BiSrPO<sub>6</sub> [P312] | MACE-MPA-0 (machine-learned potential) | modulus of rigidity (Hill average) 44.02 GPa | isotropic Young's modulus in the Voigt–Reuss–Hill (VRH) scheme 114.2 GPa | elastic stiffness c11 216.9 GPa | elastic stiffness c12 111.2 GPa | elastic stiffness c13 41.78 GPa | elastic stiffness c33 106.4 GPa
GaCuAuLa [R3m] | MACE-MPA-0 (machine-learned potential) | modulus of rigidity (Hill average) 24.89 GPa | isotropic Young's modulus in the Voigt–Reuss–Hill (VRH) scheme 67.00 GPa | elastic stiffness c11 112.8 GPa | elastic stiffness c12 58.69 GPa | elastic stiffness c13 56.36 GPa | elastic stiffness c33 89.00 GPa
SnMg<sub>4</sub>S<sub>5</sub> [Immm] | PET-OMAD-S (machine-learned potential) | modulus of rigidity (Hill average) 44.52 GPa | isotropic Young's modulus in the Voigt–Reuss–Hill (VRH) scheme 110.1 GPa | ν<sub>VRH</sub> 0.236 | v<sub>L</sub> (polycrystal) 6.219 km/s | shear sound speed (polycrystalline) 3.655 km/s | θ<sub>D</sub> from the mean sound velocity 454.0 K
Cd₄Hg₂SSe₄Te [Cm] | PET-OMat-S (machine-learned potential) | modulus of rigidity (Hill average) 14.24 GPa | isotropic Young's modulus in the Voigt–Reuss–Hill (VRH) scheme 38.44 GPa | frequency of the highest optical mode at Γ in the computed cell 241.9 1/cm | energy relative to the composition-weighted average of HgCd<sub>2</sub>SSe<sub>2</sub> and HgCd<sub>2</sub>TeSe<sub>2</sub> in their P3m1 forms 0.758 meV atom⁻¹ | ν<sub>VRH</sub> 0.349 | v<sub>L</sub> (polycrystal) 3.200 km/s
NbVSiGe [Pmm2] | PET-MAD-S 1.6 (machine-learned potential) | modulus of rigidity (Hill average) 42.44 GPa | isotropic Young's modulus in the Voigt–Reuss–Hill (VRH) scheme 116.3 GPa | ν<sub>VRH</sub> 0.370 | v<sub>L</sub> (polycrystal) 5.532 km/s | shear sound speed (polycrystalline) 2.513 km/s | θ<sub>D</sub> from the mean sound velocity 341.2 K
SrPdSi3 [I4mm] | PET-OMAD-S (machine-learned potential) | modulus of rigidity (Hill average) 42.79 GPa | isotropic Young's modulus in the Voigt–Reuss–Hill (VRH) scheme 110.8 GPa | elastic stiffness c11 129.6 GPa | elastic stiffness c12 72.48 GPa | elastic stiffness c13 64.79 GPa | elastic stiffness c33 143.8 GPa
AuFeSr<sub>2</sub>O<sub>6</sub> [R-3] | MACE-MPA-0 (machine-learned potential) (remark: not the ground state) | modulus of rigidity (Hill average) 30.84 GPa | isotropic Young's modulus in the Voigt–Reuss–Hill (VRH) scheme 85.66 GPa | elastic stiffness c11 187.2 GPa | elastic stiffness c12 126.4 GPa | elastic stiffness c13 83.90 GPa | elastic stiffness c33 195.8 GPa
Y2InN [P63/mmc] | PET-OMat-S (machine-learned potential) | modulus of rigidity (Hill average) 51.00 GPa | isotropic Young's modulus in the Voigt–Reuss–Hill (VRH) scheme 126.5 GPa | elastic stiffness c11 154.4 GPa | elastic stiffness c12 43.52 GPa | elastic stiffness c13 45.64 GPa | elastic stiffness c33 151.9 GPa
MgHg3ZnS5 [R3m] | MACE-MPA-0 (machine-learned potential) | modulus of rigidity (Hill average) 17.40 GPa | isotropic Young's modulus in the Voigt–Reuss–Hill (VRH) scheme 47.00 GPa | elastic stiffness c11 78.92 GPa | elastic stiffness c12 38.52 GPa | elastic stiffness c13 36.37 GPa | elastic stiffness c33 92.32 GPa
FrBrCl [C2/m] | PBEsol | modulus of rigidity (Hill average) 4.83 GPa | isotropic Young's modulus in the Voigt–Reuss–Hill (VRH) scheme 12.37 GPa | ν<sub>VRH</sub> 0.281 | v<sub>L</sub> (polycrystal) 1.880 km/s | shear sound speed (polycrystalline) 1.038 km/s
AlInMgSe<sub>3</sub>S [P1] | PET-OMAD-S (machine-learned potential) | modulus of rigidity (Hill average) 15.46 GPa | isotropic Young's modulus in the Voigt–Reuss–Hill (VRH) scheme 39.82 GPa | frequency of the highest optical mode at Γ in the computed cell 411.6 1/cm | energy relative to the composition-weighted average of MgInAlSe<sub>4</sub> and MgInAlS<sub>4</sub> in their I-4 forms 2.317 meV atom⁻¹ | ν<sub>VRH</sub> 0.288 | v<sub>L</sub> (polycrystal) 3.605 km/s
Ca2Pt3Rh [R-3m] | PET-OMAD-S (machine-learned potential) | modulus of rigidity (Hill average) 68.76 GPa | isotropic Young's modulus in the Voigt–Reuss–Hill (VRH) scheme 177.4 GPa | elastic stiffness c11 245.7 GPa | elastic stiffness c12 98.79 GPa | elastic stiffness c13 83.21 GPa | elastic stiffness c33 246.8 GPa